Computed values

1. CuMg(SeO$_4$)$_2$ (space group P2$_1$/c, #14): HSE06 calculated direct band gap 4.29 eV
2. Na$_2$ScCrS$_4$ (space group P2/m, #10): r2SCAN nearest-neighbour Cr–S distance 2.47 angstrom, nearest-neighbour Sc–S distance 2.57 angstrom, nearest-neighbour Na–S distance 2.79 angstrom
3. Pm2Br5 (space group P21/m): r²SCAN+rVV10 (remark: 4f levels left out) convex hull distance ΔE$_{hull}$ 0.0 meV atom⁻¹, mass per unit volume 5.42 g/cm³, total magnetic moment without the 4f contribution 0.00 μB per formula unit
4. La2Zn3Ge4 (space group Cmce): r2SCAN Re ε$_r$ at 633 nm wavelength -1.0, optical dielectric constant (imaginary part, 633 nm) 25
5. K3Ta3Si2O13 (space group P-62m): r2SCAN conduction-band density-of-states effective mass 2.6 mₑ, effective density of states in the conduction band at room temperature 1e+20 per cm³, energy offset of the second conduction band from the first 0.17 eV, effective mass of a hole (m*$_h$) 6.0 mₑ, m*$_{DOS}$,h 12 mₑ, effective valence band density of states (300 K) 1e+21 per cm³
6. Li$_4$NiV$_3$(PO$_4$)$_4$ (space group Pm, #6): r²SCAN+U Ni 3d electron count per atom (filled states) 8.2, centre of gravity of the occupied Ni 3d states with respect to the top of the valence band -4.98 eV, V 3d electron count per atom (filled states) 3.5, centre of gravity of the occupied V 3d states with respect to the top of the valence band -0.86 eV, P 3p electron count per atom (filled states) 1.1, centre of gravity of the occupied P 3p states with respect to the top of the valence band -8.23 eV
7. Zr$_2$TiNbN (space group P4/mmm, #123): r2SCAN plasma frequency 4.36 eV, root mean square (RMS) electron velocity on the Fermi surface 4.54 ×10⁵ m/s, ρλ 12.2 ×10⁻¹⁶ Ω m², minimum unscreened plasma frequency 4.26 eV, ħω_p (max) 4.41 eV, electrical resistivity times electron mean free path (ρ·λ) for transport along the best axis 11.8 ×10⁻¹⁶ Ω m²
8. BaY$_2$Pt$_9$ (space group R$\bar{3}$m, #166): r2SCAN compression modulus 171 GPa